r2SCAN+rVV10 run on CdI2 [R-3m, rhombohedral], (11-26) slab finished: surface energy per unit area = 0.26 J m-2
DFT-PBE run on TiLiO2 [I41/amd, tetragonal], (1 0 0) slab finished: surface energy per unit area = 0.92 J m-2
DFT-r2SCAN run on NiYBC [P4/nmm, tetragonal], (1 1 0) slab, no spin finished: surface energy per unit area = 1.63 J m-2
DFT-r2SCAN run on HfSi2 [Cmmm, orthorhombic], (1 5 1) slab finished: surface energy per unit area = 1.41 J m-2
DFT-PBE run on CsPt2 [P6/mmm], (11-21) surface finished: surface energy per unit area = 0.22 J m-2
DFT-r2SCAN run on Pd2CaNaP2 [Pmc21, orthorhombic], (1 0 0) slab finished: surface energy per unit area = 0.95 J m-2
DFT-r2SCAN run on CrB-type VB [Cmcm, orthorhombic], (0 1 0) slab finished: surface energy per unit area = 4.06 J m-2
DFT-r2SCAN run on CaNi2Al4Si3 [P-3m1], (01-11) surface, no spin finished: surface energy per unit area = 1.17 J m-2
DFT-r2SCAN run on PtBa [Cmcm, orthorhombic], (0 1 0) slab finished: surface energy per unit area = 0.40 J m-2
r2SCAN+rVV10 run on CuScS2 [P3m1], (01-11) surface (remark: may be polar) finished: surface energy per unit area = 0.75 J m-2
DFT-r2SCAN run on Ti2Nb2CuZn [Pmma], (001) surface finished: surface energy per unit area = 1.82 J m-2
DFT-r2SCAN run on Ta6HfMg2O11 [P-3m1, trigonal], (10-10) slab (remark: may be polar) finished: surface energy per unit area = 1.66 J m-2
DFT-r2SCAN run on InPd2Ba2 [Fdd2, orthorhombic], (1 1 1) slab, another cut finished: surface energy per unit area = 0.64 J m-2
r2SCAN+rVV10 run on PdMg2La [Cmcm, orthorhombic], (0 0 1) slab finished: surface energy per unit area = 1.09 J m-2
DFT-PBE run on AuCuBa [P-6m2, hexagonal], (0001) slab finished: surface energy per unit area = 0.68 J m-2
r2SCAN+rVV10 run on rock-salt PbTe [Fm-3m], (311) surface finished: surface energy per unit area = 0.44 J m-2
DFT-PBE run on BiBa4As [P4/nmm, tetragonal], (0 0 1) slab finished: surface energy per unit area = 0.29 J m-2
r2SCAN+D4 run on CdI [P-3m1], (10-13) surface (remark: perhaps lowered by a distortion) finished: surface energy per unit area = 0.19 J m-2
DFT-PBE run on RuB [P63/mmc, hexagonal], (10-11) slab finished: surface energy per unit area = 2.16 J m-2
DFT-PBE run on Rh11Nb [P-62m, hexagonal], (0001) slab finished: surface energy per unit area = 1.89 J m-2
r2SCAN+rVV10 run on Rh3Os2Ti4Li2 [I4/mmm, tetragonal], (0 0 1) slab finished: surface energy per unit area = 0.49 J m-2
DFT-PBE run on ThIr3 [Pm-3m], (221) surface, another cut finished: surface energy per unit area = 1.96 J m-2
r2SCAN+rVV10 run on Pb2TlCl7 [C2/m, monoclinic], (2 0 -1) slab finished: surface energy per unit area = 0.21 J m-2
r2SCAN+rVV10 run on TaO5As [P4/n, tetragonal], (0 0 1) slab finished: surface energy per unit area = 0.82 J m-2
DFT-r2SCAN run on AlScCO [R-3m, rhombohedral], (01-12) slab finished: surface energy per unit area = 1.60 J m-2
DFT-r2SCAN run on Ti3Pt11H2 [C222], (010) surface, another cut finished: surface energy per unit area = 0.93 J m-2
r2SCAN+rVV10 run on Ni3Th3Sb4 [I-43d, cubic], (1 1 0) slab, no spin finished: surface energy per unit area = 1.62 J m-2
r2SCAN+rVV10 run on half-Heusler BiNiLu, (1 1 0) slab, no spin finished: surface energy per unit area = 1.48 J m-2
DFT-r2SCAN run on Ca2PtGe [Amm2], (001) surface finished: surface energy per unit area = 0.63 J m-2
r2SCAN+rVV10 run on vacancy-ordered double perovskite PdK2Cl6 [Fm-3m, cubic], (1 1 1) slab finished: surface energy per unit area = 0.18 J m-2
DFT-r2SCAN run on Ra2Pd2AgTl [Cm], (11-2) surface finished: surface energy per unit area = 0.53 J m-2
DFT-r2SCAN run on RuLu2Li [Fm-3m, cubic], (1 0 0) slab, another cut finished: surface energy per unit area = 1.45 J m-2